PBEsol+DMFT run on NiCoSe2 (R-3m, rhombohedral) finished: theoretical VBM–CBM gap = 0.00 eV
TASK run on Y2ScInN4 (P4mm, tetragonal), biaxially strained by -1% in the (001) plane finished: theoretical VBM–CBM gap = 1.34 eV